MACE-MPA-0 (machine-learned potential) gives InGaSe₃ (P6₃/mmc, no. 194) a K0 of 54 GPa.
PET-OMat-S (machine-learned potential) gives ZrSiC₂ (P6₃mc, no. 186) a K0 of 153 GPa.
MACE-MPA-0+D3(BJ) (machine-learned potential) gives Hf₃ZrS₂Se₆ (P3m1, no. 156) a K0 of 34 GPa.
r²SCAN+D4 gives fluorite-type purple plague a K0 of 123 GPa.
PET-MAD-S 1.6 (machine-learned potential) predicts that calcium nitride fluoride (Fd3̄m, no. 227) has a K0 of 73 GPa.
SevenNet-l3i5 (machine-learned potential) gives NaBe₄Bi₃ (R3̄m, no. 166) (remark: doubtful: it relaxed to a cell whose proportions differ from the given one's by over 8%) a K0 of 41 GPa.
MACE-MPA-0 (machine-learned potential) predicts that LaNi2Si2N (P4/mmm) has a K0 of 147 GPa.
r²SCAN predicts that ScAgO₂ (P6₃/mmc, no. 194) has a K0 of 136 GPa.
SevenNet-0 (machine-learned potential) gives Ti₆C₅Se (C2/m, no. 12) a K0 of 211 GPa.
PET-OMAD-S (machine-learned potential) predicts that V₇Ag (Im3̄m, no. 229) has a K0 of 173 GPa.
r²SCAN predicts that RbK₂Cu₃P₂ (R3̄m, no. 166) has a K0 of 29 GPa.
PET-MAD-S 1.6 (machine-learned potential) gives Pb₂SnZnTe₄ (P4/mmm, no. 123) a K0 of 40 GPa.
GGA-PBEsol gives Co₃Fe₂Pt (P3m1, no. 156) a K0 of 226 GPa.
rVV10 gives silicon diselenide (P3̄m1, no. 164) (on the lattice of SiS2) a K0 of 95 GPa.
SevenNet-l3i5 (machine-learned potential) predicts that FeAlSe₃ (Cmc2₁, no. 36) (remark: doubtful: it relaxed to a cell whose proportions differ from the given one's by over 8%) has a K0 of 37 GPa.
r²SCAN gives Rb2MgCl2Br2 (I4/mmm) a K0 of 22 GPa.
HSE06 gives Zr₃Pt (Cmcm, no. 63) a K0 of 114 GPa.
PET-OMat-S (machine-learned potential) gives Ta₄RuAu (P4/mmm, no. 123) (remark: doubtful: it relaxed to a cell whose proportions differ from the given one's by over 8%) a K0 of 196 GPa.
MACE-MPA-0 (machine-learned potential) gives Sr2Ni2Al (Immm) a K0 of 32 GPa.
GGA-PBEsol predicts that Ta₂Co₃Si (P6₃/mmc, no. 194) has a K0 of 268 GPa.
GGA-PBEsol gives CaCd₂S₃ (C2/m, no. 12) (on the lattice of CaMg2S3) a K0 of 105 GPa.
SevenNet-0 (machine-learned potential) gives Y₄IrSe₃ (Cmmm, no. 65) a K0 of 70 GPa.
PET-MAD-S 1.6 (machine-learned potential) gives TaSi₇C₃Ge₅ (R3m, no. 160) a K0 of 110 GPa.
GGA-PBEsol predicts that Sr4ZnCdGe4O2S12 (P-4) has a K0 of 47 GPa.
GGA-PBEsol gives MgTiAu₄ (Cmmm, no. 65) a K0 of 148 GPa.
GGA-PBEsol predicts that NaBaCdSb (P4/nmm) has a K0 of 25 GPa.
MACE-MPA-0 (machine-learned potential) predicts that Cu₂YMnSe₄ (I4̄2m, no. 121) has a K0 of 52 GPa.
HSE06 predicts that VW₇ (P4/mmm, no. 123) has a K0 of 316 GPa.
MACE-MPA-0 (machine-learned potential) predicts that AlZrSc₅Sn (Amm2, no. 38) has a K0 of 68 GPa.
PET-MAD-S 1.6 (machine-learned potential) predicts that IrInS₄ (P2/m, no. 10) has a K0 of 59 GPa.
PET-OMAD-S (machine-learned potential) predicts that BaZnPbGa₂ (Imm2, no. 44) has a K0 of 45 GPa.
HSE06 gives CaLa₅S₈ (I4̄, no. 82) a K0 of 72 GPa.